Task: estimate the DFT-PBE result for O4 Sc2 Y1 (Cmcm).
Answer: formation energy from the elements -3.3 eV/atom

Task: estimate the r2SCAN+rVV10 result for Br2 H1 (P21/c).
Answer: formation energy from the elements -0.2 eV/atom

Q: What does r2SCAN+U give for Ca2Mo3O8 (P63mc)?
A: The formation energy from the elements is -2.4 eV/atom.

Q: What does r2SCAN+rVV10 give for K3TaMn2As4 (Cm)?
A: The formation energy from the elements is -0.6 eV/atom.

Task: estimate the r2SCAN+rVV10 result for Al2 Te4 Zn1 (C2/m).
Answer: formation energy from the elements -0.5 eV/atom

Q: What does DFT-r2SCAN give for Heusler Ru2MnGa?
A: The formation energy from the elements is -0.3 eV/atom.

Task: estimate the DFT-r2SCAN result for Na1 O4 P1 Zn1 (P21/c).
Answer: formation energy from the elements -2.3 eV/atom

Q: What does r2SCAN+D4 give for B1 F2 O2 Sb1 (Cc)?
A: The formation energy from the elements is -2.3 eV/atom.

Q: What does DFT-PBE give for U3IrSb4 (I-42d)?
A: The formation energy from the elements is -0.3 eV/atom.

Task: estimate the DFT-r2SCAN result for Tl2Cd3(CN2)4 (C2/m).
Answer: formation energy from the elements 0.0 eV/atom

Q: What does DFT-PBEsol give for LaLu2Pt2 (Pnma)?
A: The formation energy from the elements is -1.0 eV/atom.

Task: estimate the DFT-PBE result for Lu7 Pd2 Te2 (Imm2).
Answer: formation energy from the elements -0.8 eV/atom